Compound & Space group & Functional & Result \\
\hline
Cs$_{2}$PtSe$_{2}$ (cesium platinum selenide) & Immm & DD-r²SCANH with spin-orbit coupling & energy by which the lowest direct gap exceeds the band gap with the DD-r2SCANH functional 0.48 eV \\
Mg$_{2}$ZnPN & P4/mmm & a calculation of effective masses (r²SCAN on HSE06's structure, without spin-orbit coupling) & mean hole effective mass m$_{h}$* 0.37 m0; conduction-band density of states effective mass 0.18 m0; minimum directional electron effective mass 0.18 m0; effective electron mass m$_{n}$* in the direction of largest mass 0.19 m0; interband spacing to the next-higher band at the electron band edge 3.27 eV; m*$_{DOS}$,h 1.62 m0 \\
InGaS3 & P-3m1 & r²SCAN+rVV10 & magnetic moment 0.00 Bohr magnetons per atom \\
TlPb$_{2}$Nb$_{3}$O$_{10}$ (thallium lead niobium oxide) & C2/m & DFT-r2SCAN & average volume per atom 14.3 A^3/atom \\